Simulation summary

## bare Cu2O(111), ordered monolayer of the carboxylic acid C7H5F9O2 (R-COOH → RCOO* + H*, R = 1H,1H,2H,2H-perfluorohexyl, H* on a surface anion), 2.15 molecules per nm², 2 per cell
rev-vdW-DF2 results
remark: this kind of calculation missed its lab check; such tilts were far too large; a non-stoichiometric surface may be more stable; protons moved, so the layer isn't quite the equation's product; includes a rearrangement of the surface
average inclination of the tails to the substrate normal: 71 deg

## clean Cu(111) single-crystal surface, ordered monolayer of the thiol C6H6S (R-SH → RS* + ½ H2, R = phenyl), 4.55 molecules/nm², 2 per cell
rev-vdW-DF2 results
remark: this kind of calculation missed its lab check; without the metal adatoms that real thiolates bind; such tilts were far too large
average inclination of the tails to the substrate normal: 35.5 deg

## pristine TiN(100), ordered monolayer of the phosphonic acid C4H11O3P (R-PO(OH)2 → RPO3* + H2, R = butyl), 3.2 molecules/nm², 2 per cell
rev-vdW-DF2 results
remark: this kind of calculation missed its lab check; such tilts were far too large
average inclination of the tails to the substrate normal: 69 deg

## H-terminated Si(111) (one H per surface Si atom), ordered monolayer of the alkene C14H12 (Si-H* + R-CH=CH2 → Si-CH2CH2R*, R = biphenyl-4-yl), 3.91 molecules/nm², 2 per cell
rev-vdW-DF2 results
remark: this kind of calculation missed its lab check; such tilts were far too large
average inclination of the tails to the substrate normal: 24 deg

## hydroxylated (0001) surface of α-quartz SiO2 (geminal silanols, 9.7 OH/nm²), ordered monolayer of the aminosilane C12H29NSi (O-H* + R-SiMe2(NMe2) → O-SiMe2R* + HNMe2, R = octyl), 1.95 molecules/nm², 2 per cell
rev-vdW-DF2 results
remark: this kind of calculation missed its lab check; such tilts were far too large
average inclination of the tails to the substrate normal: 64.5 deg

## bare anatase TiO2(101), ordered monolayer of the carboxylic acid C9H18O2 (R-COOH → RCOO* + H*, R = octyl, H* on a surface anion), 5.17 molecules per nm², 2 per cell
rev-vdW-DF2 results
remark: this kind of calculation missed its lab check; such tilts were far too large
average inclination of the tails to the substrate normal: 13.5 deg

## (0001)-oriented α-Al2O3 with a hydroxylated surface (15.3 bridging OH sites/nm²), ordered monolayer of the aminosilane C15H35NSi (O-H* + R-SiMe2(NMe2) → O-SiMe2R* + HNMe2, R = undecyl), 2.04 molecules/nm², 2 per cell
rev-vdW-DF2 results
remark: this kind of calculation missed its lab check; such tilts were far too large
average inclination of the tails to the substrate normal: 57 deg

## bare monoclinic HfO2(-111) substrate, ordered monolayer of the thiol C10H5F17S (R-SH → RS* + H*, R = 1H,1H,2H,2H-perfluorodecyl, H* on a surface anion), 3.44 molecules/nm², 3 per cell
rev-vdW-DF2 results
remark: this kind of calculation missed its lab check; such tilts were far too large; protons moved, so the layer isn't quite the equation's product
average inclination of the tails to the substrate normal: 33.7 deg

## bare monoclinic ZrO2(-111) substrate, ordered monolayer of the carboxylic acid C5H10O2 (R-COOH → RCOO* + H*, R = butyl, H* on a surface anion), 4.51 molecules/nm², 2 per cell
rev-vdW-DF2 results
remark: this kind of calculation missed its lab check; such tilts were far too large
average inclination of the tails to the substrate normal: 24 deg